formula, space group, case, method, remark, result
cleavage of AlHCl* into AlH* and Cl* on the Al/Cu-terminated (101) surface of θ-phase CuAl₂, -, -, harmonic transition-state theory on r²SCAN+rVV10//rev-vdW-DF2, the same calculation in rev-vdW-DF2 missed its lab check on barriers, "200 °C forward rate constant, log10(k/s⁻¹) 9.1; 300 °C forward rate constant, log10(k/s⁻¹) 9.7; 400 °C forward rate constant, log10(k/s⁻¹) 10.1; log10 of the reverse rate coefficient in s⁻¹ per surface site at 300 °C, for unit coverages of the reacting species 9.2"
H_i near the Al₂O₃/InP(001) interface with In termination, -, "4.4 Å into the amorphous Al2O3 from interface 1, the upper cation-terminated (001) face of InP against Al2O3, bonded to 1 O at charge +1, bonded to 2 Al at charge -1", hybrid DFT (HSE06), one site in one model; one charge is only metastable; its depth differs with its charge; this method missed its lab check; includes rebonding, "total mass-weighted displacement, +1/-1 10.0 amu^½ Å"
WC, P-6m2, Fe migration by the interstitial mechanism, optB86b-vdW on r²SCAN geometries, not checked against measurements, activation energy for migration within the (001) plane 2.78 eV; upper limit on the migration energy for diffusion in all three dimensions 4.71 eV; highest saddle-point energy along the Fe diffusion path relative to bulk Fe 8.73 eV
a-In-Ga-O (cation ratio In:Ga = 1:5), -, "Ga atom (bonded to 4 O; 3.65 Å from the defect) at an O vacancy holding two H (charge +2; as one H on metal and a hydroxyl; the missing O was bonded to 3 Ga; nearest metals Ga at 1.9 Å, Ga at 2.2 Å, Ga at 2.3 Å, In at 3.5 Å and Ga at 3.7 Å)", DFT (r2SCAN), such values missed their lab check; a learned potential made the glass, quadrupole interaction constant C_Q of the ⁷¹Ga nucleus 24.8 MHz; electric-field-gradient (EFG) asymmetry η 0.75
non-crystalline In–Ga–Zn oxide with [In]:[Ga]:[Zn] = 3:2:1, -, "In atom (with a share of the trapped electrons; neighbours O at 2.12, 2.24, 2.25, 2.34 and 2.36 Å; nearest metal In at 2.87 Å; 3.97 Å from the defect) at interstitial H (charge -1; as a hydroxyl; nearest metals Ga at 2.3 Å, Zn at 2.6 Å, In at 2.7 Å, Ga at 2.7 Å and Ga at 3.0 Å)", r²SCAN ΔSCF, "not checked against measurements; a learned potential made the glass; it may ionize in a larger cell; metals trap two of the electrons, and in HSE06 such forms are almost never as stable as charge +1; without the cell's charged background, about 0.2 eV higher per unit of positive charge", core-electron binding energy shift ΔCEBE of In 3d from the In mean in the defect-free film -0.53 eV
intermediate of the gas-phase ligand exchange Hf(N(CH3)2)4 + BCl3 → Hf(N(CH3)2)3Cl + BCl2N(CH3)2, -, "singlet, with both the old and the new bonds", ωB97M-V//ωB97X-D3(BJ), not checked against measurements, ΔH(298 K) relative to separated reactants -202.6 kJ/mol
a-In-Ga-O (cation ratio In:Ga = 1:1), -, "O atom (bonded to 2 In and 1 Ga; 3.68 Å from the defect) at an O vacancy with one H 3.0 Å away (charge +1; as H on metal; the missing O was bonded to 2 In and 2 Ga; the metals nearest to the vacant site are In at 2.2 Å, Ga at 2.4 Å, Ga at 2.4 Å, In at 2.8 Å and Ga at 3.4 Å)", DFT (r2SCAN), such values missed their lab check; a learned potential made the glass, ¹⁷O QCC (C_Q) 4.62 MHz; electric-field-gradient (EFG) asymmetry η 0.66
a free-standing (100) film of 6 cation layers cut from β (C2/m) Ga2O3, -, "indexed on a 12.2 × 3.0 × 5.8 Å cell, 2×1 cell, bare, doped with 1 Mg for Ga and 1 interstitial H per 35 Å² cell, dopants in the second cation layer", one-shot HSE06 on r²SCAN+rVV10 orbitals and geometries, not checked against measurements; the k-mesh can miss a band edge, ionisation potential of the dopant-side surface 8.04 eV; ionization energy at the surface far from the dopants 7.94 eV; depth of the conduction band minimum below the vacuum level of the face near the dopants 4.19 eV; χ (surface far from the dopants) 4.08 eV; calculated bandgap (counting any surface states) 3.9 eV
reaction Co(iPr-dad)* → Co* + iPr-dad* on Co/Si-terminated CoSi2(110), -, "iPr-dad: 1,4-diisopropyl-1,4-diazabutadiene", harmonic transition-state theory on optB88-vdW//rev-vdW-DF2, the same calculation in rev-vdW-DF2 missed its lab check on barriers; no saddle was found on the path, "200 °C forward rate constant, log10(k/s⁻¹) 8.5; 300 °C forward rate constant, log10(k/s⁻¹) 9.4; 400 °C forward rate constant, log10(k/s⁻¹) 10.1; log10 of the reverse rate coefficient in s⁻¹ per surface site at 300 °C, for unit coverages of the reacting species 7.0"
AlN(0001) surface with spectator H adatoms away from the reaction site, -, "reaction Ga(C2H5)3(g) + NH2* → NH(Ga(C2H5)2)* + C2H6(g) (exchange with a surface group; the two bonds swap partners) at a surface Al atom, H on three top atoms in four, a neighbouring Al bears H, 1.00 nm² cell", transition-state theory on HSE06-D3(BJ)//r²SCAN+rVV10, not checked against measurements; a higher saddle may lie on the way; a lower path may exist; the saddle covers only a later part of the step; the saddle may be that of another motion; the surface rearranged as it relaxed, log10(k/s⁻¹) from an intermediate at 1100 °C 8.8; log10(k/s⁻¹) from an intermediate at 1350 °C 9.5; log10(k/s⁻¹) from an intermediate at 1600 °C 10.0
bare Al(111), -, "ordered monolayer of the alcohol C10H5F17O (R-OH → RO* + ½ H2, R = 1H,1H,2H,2H-perfluorodecyl), 3.63 molecules per nm², 1 per cell", BEEF-vdW on rev-vdW-DF2 geometries, not checked against measurements; a thicker slab binds a little more weakly, energy of reaction per attached molecule starting from the unfunctionalised substrate and the gas (negative if downhill) -1.71 eV
"aqueous cleavage of the Si-Ge bond of SiH-Ge at a corner of a ten-atom cage cut from silicon and capped with H, as on a (111) face, with Si elsewhere (a cluster model of SiGe) by water", -, "3 further explicit waters, in pure water, associative path", ωB97M-V/SMD//B3LYP-D4, this method missed its lab check, "electronic energy change on forming the reactant complex from the isolated reactants -23.7 kJ/mol; Eel(TS1) − Eel(separated reactants) for Si–O bond formation with 2 H transfers 59.0 kJ/mol; relative electronic energy of the first intermediate (adduct, separated reactants = 0) 50.2 kJ/mol; electronic energy of IM2 (bond cleaved, new group attached to the centre) with respect to the isolated reactants 65.8 kJ/mol; electronic energy of TS3 (2 H transfers) relative to the separated reactants 88.0 kJ/mol; electronic energy change from the isolated reactants to the product complex -47.3 kJ/mol"